Relaxed structures from a DFT study of (CH3)3CNH2 adsorbed on Mo(110) precovered with 10.7 CO per nm²

They can include metastable forms and reference structures, such as a clean host or a free molecule. Learned potentials proposed many of the starting structures, and made any amorphous part.

A slab (C16H11Mo64NO12), relaxed in rev-vdW-DF2 with the first 32 atoms held:
104
Lattice="10.9074 0 0 -3.6358 10.2836 0 0 0 27.5" pbc="T T F"
Mo 0 0 6
Mo 2.727 0 6
Mo 5.454 0 6
Mo 8.181 0 6
Mo -0.909 2.571 6
Mo 1.818 2.571 6
Mo 4.545 2.571 6
Mo 7.272 2.571 6
Mo -1.818 5.142 6
Mo 0.909 5.142 6
Mo 3.636 5.142 6
Mo 6.363 5.142 6
Mo -2.727 7.713 6
Mo 0 7.713 6
Mo 2.727 7.713 6
Mo 5.454 7.713 6
Mo 0.909 1.285 8.226
Mo 3.636 1.285 8.226
Mo 6.363 1.285 8.226
Mo 9.089 1.285 8.226
Mo 0 3.856 8.226
Mo 2.727 3.856 8.226
Mo 5.454 3.856 8.226
Mo 8.181 3.856 8.226
Mo -0.909 6.427 8.226
Mo 1.818 6.427 8.226
Mo 4.545 6.427 8.226
Mo 7.272 6.427 8.226
Mo -1.818 8.998 8.226
Mo 0.909 8.998 8.226
Mo 3.636 8.998 8.226
Mo 6.363 8.998 8.226
Mo 5.442 0.009 10.417
Mo 7.261 2.579 10.418
Mo 9.078 5.15 10.418
Mo -0.012 7.72 10.417
Mo 8.181 0.001 10.487
Mo -0.909 2.571 10.488
Mo 1.837 2.557 10.458
Mo 4.548 2.569 10.459
Mo 0.908 5.142 10.488
Mo 3.655 5.127 10.456
Mo 6.368 5.138 10.458
Mo -2.723 7.71 10.459
Mo 2.727 7.712 10.486
Mo 5.474 7.699 10.456
Mo -3.616 10.27 10.457
Mo -0.906 10.282 10.458
Mo 9.064 1.303 12.627
Mo -0.026 3.875 12.626
Mo 1.793 6.446 12.625
Mo 3.61 9.015 12.623
Mo 0.916 1.281 12.686
Mo 3.655 1.273 12.713
Mo 6.365 1.284 12.661
Mo 5.473 3.842 12.714
Mo 2.734 3.852 12.686
Mo 8.183 3.854 12.662
Mo -0.906 6.426 12.662
Mo 4.557 6.418 12.678
Mo 7.292 6.413 12.714
Mo -1.799 8.985 12.713
Mo 0.91 8.998 12.657
Mo 6.371 8.993 12.685
C -0.039 1.953 14.337
C 1.783 4.529 14.335
C 3.591 7.108 14.301
C 5.407 9.658 14.329
C 2.967 1.767 14.563
C 4.782 4.338 14.563
C 6.594 6.901 14.563
C -2.494 9.468 14.564
C 6.151 1.422 14.688
C 7.963 4.008 14.691
C -1.11 6.581 14.692
C 0.667 9.18 14.675
O -0.41 2.214 15.42
O 1.418 4.794 15.42
O 3.218 7.38 15.387
O 5.026 9.906 15.415
O 2.78 1.902 15.703
O 4.589 4.481 15.702
O 6.394 7.036 15.701
O -2.685 9.6 15.704
O 6.077 1.46 15.841
O 7.887 4.061 15.842
O -1.178 6.635 15.844
O 0.585 9.248 15.827
H 3.446 8.907 17.249
H 1.696 6.832 17.426
H 4.204 6.66 17.86
N 3.093 9.096 18.187
H 2.341 9.786 18.163
C 1.549 7.173 18.46
H 0.671 7.836 18.486
C 4.023 6.979 18.898
C 2.807 7.907 18.984
H 1.337 6.293 19.087
H 4.924 7.489 19.266
H 3.858 6.077 19.503
C 2.569 8.358 20.43
H 1.717 9.053 20.487
H 3.459 8.867 20.824
H 2.342 7.492 21.068

A slab (C16H11Mo64NO12), relaxed in rev-vdW-DF2 with the first 32 atoms held:
104
Lattice="10.9074 0 0 -3.6358 10.2836 0 0 0 27.5" pbc="T T F"
Mo 0 0 6
Mo 2.727 0 6
Mo 5.454 0 6
Mo 8.181 0 6
Mo -0.909 2.571 6
Mo 1.818 2.571 6
Mo 4.545 2.571 6
Mo 7.272 2.571 6
Mo -1.818 5.142 6
Mo 0.909 5.142 6
Mo 3.636 5.142 6
Mo 6.363 5.142 6
Mo -2.727 7.713 6
Mo 0 7.713 6
Mo 2.727 7.713 6
Mo 5.454 7.713 6
Mo 0.909 1.285 8.226
Mo 3.636 1.285 8.226
Mo 6.363 1.285 8.226
Mo 9.089 1.285 8.226
Mo 0 3.856 8.226
Mo 2.727 3.856 8.226
Mo 5.454 3.856 8.226
Mo 8.181 3.856 8.226
Mo -0.909 6.427 8.226
Mo 1.818 6.427 8.226
Mo 4.545 6.427 8.226
Mo 7.272 6.427 8.226
Mo -1.818 8.998 8.226
Mo 0.909 8.998 8.226
Mo 3.636 8.998 8.226
Mo 6.363 8.998 8.226
Mo 5.443 0.009 10.418
Mo 7.26 2.579 10.418
Mo 9.078 5.15 10.418
Mo -0.012 7.721 10.417
Mo 8.181 0 10.488
Mo -0.909 2.571 10.488
Mo 1.837 2.557 10.458
Mo 4.548 2.568 10.458
Mo 0.909 5.142 10.487
Mo 3.656 5.128 10.456
Mo 6.367 5.139 10.458
Mo -2.724 7.711 10.459
Mo 2.727 7.713 10.487
Mo 5.473 7.699 10.458
Mo -3.616 10.27 10.458
Mo -0.906 10.282 10.459
Mo 9.064 1.304 12.626
Mo -0.026 3.875 12.624
Mo 1.793 6.445 12.627
Mo 3.61 9.017 12.624
Mo 0.916 1.28 12.686
Mo 3.655 1.272 12.713
Mo 6.366 1.284 12.661
Mo 5.474 3.842 12.713
Mo 2.737 3.852 12.682
Mo 8.183 3.854 12.661
Mo -0.907 6.427 12.658
Mo 4.553 6.419 12.682
Mo 7.291 6.414 12.713
Mo -1.798 8.985 12.713
Mo 0.91 8.997 12.658
Mo 6.37 8.993 12.686
C -0.04 1.948 14.337
C 1.753 4.507 14.32
C 3.607 7.13 14.318
C 5.422 9.673 14.337
C 2.965 1.763 14.563
C 4.772 4.34 14.555
C 6.599 6.902 14.563
C -2.485 9.471 14.566
C 6.144 1.439 14.688
C 7.964 4.013 14.688
C -1.13 6.587 14.681
C 0.685 9.157 14.68
O -0.411 2.209 15.42
O 1.345 4.741 15.397
O 3.249 7.439 15.395
O 5.053 9.936 15.42
O 2.776 1.901 15.703
O 4.576 4.479 15.695
O 6.405 7.034 15.703
O -2.672 9.603 15.706
O 6.068 1.49 15.84
O 7.891 4.069 15.84
O -1.208 6.64 15.834
O 0.608 9.214 15.833
H 2.662 4.305 17.795
H 0.488 6.341 17.785
H 4.11 6.363 17.778
N 1.443 6.698 17.826
H 1.452 7.718 17.774
C 3.685 6.673 18.742
H 1.208 4.224 18.822
C 2.238 4.611 18.76
H 3.699 7.774 18.787
C 2.258 6.137 18.9
H 4.328 6.293 19.548
H 2.823 4.145 19.565
C 1.697 6.543 20.282
H 0.666 6.178 20.404
H 1.692 7.638 20.39
H 2.313 6.118 21.089

A slab (C16H11Mo64NO12), relaxed in rev-vdW-DF2 with the first 32 atoms held:
104
Lattice="10.9074 0 0 -3.6358 10.2836 0 0 0 27.5" pbc="T T F"
Mo 0 0 6
Mo 2.727 0 6
Mo 5.454 0 6
Mo 8.181 0 6
Mo -0.909 2.571 6
Mo 1.818 2.571 6
Mo 4.545 2.571 6
Mo 7.272 2.571 6
Mo -1.818 5.142 6
Mo 0.909 5.142 6
Mo 3.636 5.142 6
Mo 6.363 5.142 6
Mo -2.727 7.713 6
Mo 0 7.713 6
Mo 2.727 7.713 6
Mo 5.454 7.713 6
Mo 0.909 1.285 8.226
Mo 3.636 1.285 8.226
Mo 6.363 1.285 8.226
Mo 9.089 1.285 8.226
Mo 0 3.856 8.226
Mo 2.727 3.856 8.226
Mo 5.454 3.856 8.226
Mo 8.181 3.856 8.226
Mo -0.909 6.427 8.226
Mo 1.818 6.427 8.226
Mo 4.545 6.427 8.226
Mo 7.272 6.427 8.226
Mo -1.818 8.998 8.226
Mo 0.909 8.998 8.226
Mo 3.636 8.998 8.226
Mo 6.363 8.998 8.226
Mo 5.442 0.008 10.418
Mo 7.261 2.579 10.418
Mo 9.078 5.15 10.418
Mo -0.011 7.721 10.417
Mo 8.18 0 10.488
Mo -0.91 2.571 10.488
Mo 1.837 2.556 10.456
Mo 4.549 2.567 10.458
Mo 0.909 5.142 10.486
Mo 3.656 5.128 10.455
Mo 6.367 5.139 10.458
Mo -2.724 7.711 10.458
Mo 2.727 7.714 10.487
Mo 5.474 7.7 10.457
Mo -3.616 10.27 10.458
Mo -0.906 10.281 10.459
Mo 9.064 1.304 12.626
Mo -0.026 3.876 12.625
Mo 1.791 6.446 12.624
Mo 3.609 9.016 12.626
Mo 0.916 1.281 12.686
Mo 3.655 1.272 12.714
Mo 6.366 1.283 12.662
Mo 2.738 3.849 12.679
Mo 5.474 3.843 12.712
Mo 8.183 3.854 12.662
Mo -0.908 6.426 12.659
Mo 4.552 6.421 12.684
Mo 7.291 6.414 12.712
Mo -1.799 8.985 12.712
Mo 0.911 8.996 12.662
Mo 6.369 8.993 12.686
C -0.036 1.957 14.336
C 1.763 4.53 14.3
C 3.598 7.097 14.329
C 5.416 9.667 14.336
C 2.961 1.78 14.558
C 4.77 4.338 14.552
C 6.595 6.897 14.563
C -2.485 9.475 14.565
C 6.14 1.442 14.69
C 7.967 4.005 14.691
C -1.15 6.582 14.682
C 0.686 9.156 14.689
O -0.401 2.224 15.421
O 1.385 4.787 15.389
O 3.231 7.355 15.416
O 5.044 9.929 15.42
O 2.769 1.931 15.697
O 4.573 4.473 15.693
O 6.401 7.028 15.702
O -2.675 9.61 15.704
O 6.062 1.498 15.84
O 7.894 4.058 15.842
O -1.235 6.634 15.834
O 0.608 9.212 15.84
H 1.152 6.67 17.263
H 2.517 4.359 17.427
H 0.099 4.4 17.793
C 1.393 6.793 18.327
N 2.714 4.699 18.368
H 3.607 5.193 18.392
H 2.299 7.412 18.407
H 0.562 7.328 18.812
C 0.346 4.56 18.853
C 1.609 5.416 18.998
H 0.489 3.579 19.328
H -0.51 5.06 19.326
C 1.96 5.618 20.477
H 2.886 6.204 20.582
H 2.106 4.649 20.974
H 1.156 6.163 20.991

A slab (C16H11Mo64NO12), relaxed in rev-vdW-DF2 with the first 32 atoms held:
104
Lattice="10.9074 0 0 -3.6358 10.2836 0 0 0 27.5" pbc="T T F"
Mo 0 0 6
Mo 2.727 0 6
Mo 5.454 0 6
Mo 8.181 0 6
Mo -0.909 2.571 6
Mo 1.818 2.571 6
Mo 4.545 2.571 6
Mo 7.272 2.571 6
Mo -1.818 5.142 6
Mo 0.909 5.142 6
Mo 3.636 5.142 6
Mo 6.363 5.142 6
Mo -2.727 7.713 6
Mo 0 7.713 6
Mo 2.727 7.713 6
Mo 5.454 7.713 6
Mo 0.909 1.285 8.226
Mo 3.636 1.285 8.226
Mo 6.363 1.285 8.226
Mo 9.089 1.285 8.226
Mo 0 3.856 8.226
Mo 2.727 3.856 8.226
Mo 5.454 3.856 8.226
Mo 8.181 3.856 8.226
Mo -0.909 6.427 8.226
Mo 1.818 6.427 8.226
Mo 4.545 6.427 8.226
Mo 7.272 6.427 8.226
Mo -1.818 8.998 8.226
Mo 0.909 8.998 8.226
Mo 3.636 8.998 8.226
Mo 6.363 8.998 8.226
Mo 5.442 0.008 10.417
Mo 7.26 2.58 10.418
Mo 9.078 5.15 10.418
Mo -0.011 7.721 10.418
Mo 8.181 0 10.486
Mo -0.909 2.572 10.488
Mo 1.837 2.557 10.458
Mo 4.547 2.569 10.458
Mo 0.908 5.142 10.488
Mo 3.655 5.128 10.458
Mo 6.366 5.139 10.459
Mo -2.722 7.709 10.458
Mo 2.726 7.712 10.487
Mo 5.473 7.698 10.455
Mo -3.616 10.27 10.456
Mo -0.906 10.281 10.459
Mo 9.063 1.303 12.624
Mo -0.026 3.874 12.626
Mo 1.792 6.446 12.626
Mo 3.61 9.017 12.623
Mo 0.916 1.28 12.686
Mo 3.655 1.272 12.712
Mo 6.362 1.284 12.658
Mo 5.473 3.843 12.713
Mo 2.734 3.852 12.686
Mo 8.182 3.854 12.662
Mo -0.907 6.424 12.662
Mo 4.553 6.422 12.685
Mo 7.291 6.413 12.714
Mo -1.798 8.984 12.712
Mo 0.911 8.996 12.661
Mo 6.374 8.99 12.679
C -0.038 1.951 14.337
C 1.782 4.527 14.337
C 3.6 7.103 14.328
C 5.405 9.681 14.299
C 2.968 1.754 14.567
C 4.787 4.333 14.566
C 6.594 6.907 14.561
C -2.493 9.472 14.562
C 6.136 1.434 14.684
C 7.968 3.991 14.693
C -1.133 6.574 14.69
C 0.7 9.136 14.692
O -0.409 2.205 15.422
O 1.413 4.791 15.421
O 3.238 7.371 15.416
O 5.025 9.955 15.383
O 2.777 1.888 15.707
O 4.597 4.471 15.705
O 6.399 7.049 15.7
O -2.689 9.606 15.701
O 6.061 1.482 15.836
O 7.894 4.035 15.844
O -1.212 6.626 15.841
O 0.632 9.182 15.844
H 3.725 9.327 17.175
H 8.575 1.169 17.639
H 6.298 9.302 17.729
N 3.586 9.171 18.173
H 3.436 8.178 18.36
C 8.279 1.007 18.686
H 7.293 1.467 18.841
C 5.987 9.162 18.773
H 5.966 8.083 18.987
C 4.598 9.796 19.021
H 9.012 1.518 19.325
H 6.741 9.63 19.425
C 4.184 9.582 20.481
H 4.124 8.509 20.719
H 3.201 10.035 20.671
H 4.92 10.037 21.158

A slab (C16H11Mo64NO12), relaxed in rev-vdW-DF2 with the first 32 atoms held:
104
Lattice="10.9074 0 0 -3.6358 10.2836 0 0 0 27.5" pbc="T T F"
Mo 0 0 6
Mo 2.727 0 6
Mo 5.454 0 6
Mo 8.181 0 6
Mo -0.909 2.571 6
Mo 1.818 2.571 6
Mo 4.545 2.571 6
Mo 7.272 2.571 6
Mo -1.818 5.142 6
Mo 0.909 5.142 6
Mo 3.636 5.142 6
Mo 6.363 5.142 6
Mo -2.727 7.713 6
Mo 0 7.713 6
Mo 2.727 7.713 6
Mo 5.454 7.713 6
Mo 0.909 1.285 8.226
Mo 3.636 1.285 8.226
Mo 6.363 1.285 8.226
Mo 9.089 1.285 8.226
Mo 0 3.856 8.226
Mo 2.727 3.856 8.226
Mo 5.454 3.856 8.226
Mo 8.181 3.856 8.226
Mo -0.909 6.427 8.226
Mo 1.818 6.427 8.226
Mo 4.545 6.427 8.226
Mo 7.272 6.427 8.226
Mo -1.818 8.998 8.226
Mo 0.909 8.998 8.226
Mo 3.636 8.998 8.226
Mo 6.363 8.998 8.226
Mo 5.442 0.008 10.417
Mo 7.261 2.58 10.418
Mo 9.078 5.15 10.418
Mo -0.011 7.721 10.418
Mo 8.181 0.001 10.486
Mo -0.909 2.572 10.488
Mo 1.838 2.557 10.458
Mo 4.548 2.569 10.458
Mo 0.909 5.142 10.488
Mo 3.655 5.128 10.458
Mo 6.366 5.139 10.459
Mo -2.722 7.709 10.458
Mo 2.726 7.713 10.487
Mo 5.473 7.698 10.455
Mo -3.615 10.27 10.456
Mo -0.905 10.281 10.459
Mo 9.063 1.303 12.624
Mo -0.026 3.874 12.626
Mo 1.793 6.446 12.627
Mo 3.611 9.017 12.623
Mo 0.916 1.28 12.686
Mo 3.655 1.272 12.712
Mo 6.363 1.285 12.658
Mo 5.473 3.843 12.713
Mo 2.734 3.852 12.686
Mo 8.182 3.854 12.662
Mo -0.906 6.425 12.662
Mo 4.553 6.422 12.686
Mo 7.292 6.413 12.714
Mo -1.797 8.985 12.712
Mo 0.911 8.997 12.661
Mo 6.375 8.99 12.679
C -0.036 1.953 14.336
C 1.783 4.529 14.337
C 3.603 7.106 14.33
C 5.406 9.681 14.298
C 2.97 1.756 14.568
C 4.789 4.335 14.566
C 6.597 6.91 14.561
C -2.49 9.475 14.561
C 6.14 1.435 14.685
C 7.97 3.993 14.693
C -1.132 6.577 14.69
C 0.704 9.137 14.692
O -0.407 2.208 15.422
O 1.415 4.794 15.421
O 3.244 7.375 15.418
O 5.027 9.955 15.383
O 2.78 1.891 15.707
O 4.6 4.474 15.706
O 6.402 7.052 15.7
O -2.684 9.611 15.7
O 6.066 1.484 15.837
O 7.897 4.038 15.844
O -1.209 6.629 15.841
O 0.637 9.184 15.844
H 3.774 9.336 17.2
H 8.646 1.184 17.598
H 6.35 9.307 17.726
N 3.644 9.208 18.204
H 3.489 8.223 18.42
C 8.357 1.05 18.651
H 7.376 1.52 18.803
C 6.052 9.199 18.778
H 6.028 8.127 19.023
C 4.67 9.848 19.025
H 9.1 1.572 19.271
H 6.818 9.681 19.405
C 4.269 9.675 20.493
H 3.293 10.142 20.682
H 4.2 8.608 20.757
H 5.017 10.138 21.152
